With r2SCAN, we obtain for PbS$_{2}$Ta (No. 194) a spectral bandwidth of optical hyperbolicity of 0.31 eV, a C*$_{ab}$ of 1, a L* of 67.1, an a* of 0.00, a CIE 1976 colour parameter b* of -1 and a smallest eigenvalue of the plasma frequency tensor of 2.90 eV. Calculations on Sr2Cu(PO4)2 (C2/m) with r2SCAN+U yield a mean atomic volume of 14.2 Å³ per atom. With r2SCAN, we obtain for TaAlGe (Fdd2) an enthalpy of formation of -0.30 eV atom⁻¹. With r2SCAN+U, we obtain for Ba$_{2}$O$_{4}$V (No. 14) (remark: the magnetic order is undecided) a site magnetic moment (max.) of 0.69 μB, a volume magnetization μ$_{0M}$ of 0.10 T and an energy by which FM order is favored over the best competing order of 0.0 meV per magnetic atom.